Computed values

Calculations on Zr5Sn3Si (space group P63/mcm) with r2SCAN+rVV10, for the best-conducting or the mean polarisation (remark: above a zero of ε1 at 1.15 eV that is too damped to count) yield an energy of the lowest plasmon for the best-conducting or the mean polarisation of 16.66 eV.